{"compound": "Ni2P2Yb", "space_group": "I4/mmm, no. 139", "system": "(100)-oriented surface, 11.5 Å film", "method": "HISS", "remark": "doubtful", "density of states within about 0.2 eV of the Fermi level [states/eV per atom]": 0.280}
{"compound": "AlPd", "system": "(110) slab, about 10 Å thick, with In for the outermost Al", "method": "HSE06", "remark": "doubtful", "density of states within about 0.2 eV of the Fermi level [states/eV per atom]": 0.351}
{"compound": "CuPdV3", "space_group": "I4mm, no. 107", "system": "(110)-oriented surface, 6.4 Å film", "method": "HSE06", "density of states within about 0.2 eV of the Fermi level [states/eV per atom]": 0.617}
{"compound": "Co3Ga2Ge2", "space_group": "Immm", "method": "optB88-vdW", "density of states within about 0.2 eV of the Fermi level [states/eV per atom]": 0.546}
{"compound": "WSiC2", "space_group": "R3m", "system": "(11-20) surface, 7.7 Å film", "method": "LDA", "density of states within about 0.2 eV of the Fermi level [states/eV per atom]": 0.401}
{"compound": "AlCu2Ni", "space_group": "R3m, no. 160", "system": "(11-20)-oriented surface, 5.2 Å film", "method": "HSE06", "density of states within about 0.2 eV of the Fermi level [states/eV per atom]": 0.375}
{"compound": "IrLa2Pd", "space_group": "Fm-3m, no. 225", "method": "r2SCAN+SOC", "density of states within about 0.2 eV of the Fermi level [states/eV per atom]": 0.595, "mean Fermi velocity [10⁵ m/s]": 5.453}
{"compound": "B2CHoRh2", "space_group": "I4/mmm, no. 139", "system": "(100)-oriented surface, 3.7 Å film", "method": "PBEsol+SOC", "remark": "not the ground state; doubtful", "density of states within about 0.2 eV of the Fermi level [states/eV per atom]": 0.975}
{"compound": "In5Ir2", "system": "(001) slab, about 11 Å thick", "method": "PBEsol", "density of states within about 0.2 eV of the Fermi level [states/eV per atom]": 0.396}
{"compound": "Ta2NbGe2", "space_group": "P4/mbm", "system": "(100) surface, 6.8 Å film", "method": "LDA", "density of states within about 0.2 eV of the Fermi level [states/eV per atom]": 0.944}
{"compound": "SrMgHfPt2", "space_group": "I-4m2", "system": "(100) surface, 4.3 Å film", "method": "PBEsol", "remark": "doubtful", "density of states within about 0.2 eV of the Fermi level [states/eV per atom]": 0.915}
{"compound": "IrPdSi2", "space_group": "Pmc2_1, no. 26", "system": "(010)-oriented surface, 12.1 Å film", "method": "vdW-DF", "density of states within about 0.2 eV of the Fermi level [states/eV per atom]": 0.225}
{"compound": "Zr4Ru", "space_group": "I4/m", "system": "(110) surface, 11.0 Å film", "method": "v2-sregTM", "density of states within about 0.2 eV of the Fermi level [states/eV per atom]": 1.048}
{"compound": "Pt2Th", "space_group": "I4/mmm, no. 139", "system": "(100)-oriented surface, 4.1 Å film", "method": "r2SCAN", "remark": "doubtful", "density of states within about 0.2 eV of the Fermi level [states/eV per atom]": 0.262}
{"compound": "Br6Cs2NaTi", "space_group": "Fm-3m, no. 225", "system": "(110)-oriented surface, 11.5 Å film", "method": "PBEsol", "density of states within about 0.2 eV of the Fermi level [states/eV per atom]": 0.613, "spin polarisation near the Fermi level [%]": 100, "largest spin moment on one atom [μB]": 1.062}
{"compound": "Bi2InPd6", "space_group": "P-62m, no. 189", "system": "(10-10)-oriented surface, 6.5 Å film", "method": "r2SCAN", "density of states within about 0.2 eV of the Fermi level [states/eV per atom]": 0.488}
{"compound": "Ru2AlSi", "space_group": "P4/mmm", "method": "rVV10", "density of states within about 0.2 eV of the Fermi level [states/eV per atom]": 0.447, "mean Fermi velocity [10⁵ m/s]": 5.479}
{"compound": "Au2Gd2Sn", "space_group": "P4/mbm, no. 127", "method": "PBEsol+SOC", "density of states within about 0.2 eV of the Fermi level [states/eV per atom]": 0.678, "largest spin moment on one atom [μB]": 6.738, "largest orbital moment on one atom, in size [μB]": 0.074}
{"compound": "AgCoRu2", "space_group": "P3m1, no. 156", "method": "PBEsol", "density of states within about 0.2 eV of the Fermi level [states/eV per atom]": 0.880, "mean Fermi velocity [10⁵ m/s]": 3.833, "spin polarisation near the Fermi level [%]": -1.01, "shear modulus (Hill average) [GPa]": 97.62, "Young's modulus (Hill average) [GPa]": 255.6, "elastic constant C11 [GPa]": 424.8}
{"compound": "Ba5Bi5Ga2", "space_group": "C2/m, no. 12", "system": "(110)-oriented surface, 9.0 Å film", "method": "r2SCAN", "density of states within about 0.2 eV of the Fermi level [states/eV per atom]": 0.320}
{"compound": "Mg4YCu2", "space_group": "R-3m", "system": "(10-11) surface, 8.1 Å film", "method": "r2SCAN", "density of states within about 0.2 eV of the Fermi level [states/eV per atom]": 0.548}
{"compound": "Al2CTi6", "space_group": "Fm-3m, no. 225", "method": "rev-vdW-DF2", "density of states within about 0.2 eV of the Fermi level [states/eV per atom]": 1.284, "spin polarisation near the Fermi level [%]": -26.75, "largest spin moment on one atom [μB]": 0.211}
{"compound": "Cu2Ru3TaTi4", "space_group": "R3m, no. 160", "method": "HSE06", "density of states within about 0.2 eV of the Fermi level [states/eV per atom]": 0.381}
{"compound": "GeNiP3", "space_group": "Cc, no. 9", "method": "r2SCAN+rVV10", "density of states within about 0.2 eV of the Fermi level [states/eV per atom]": 0.308}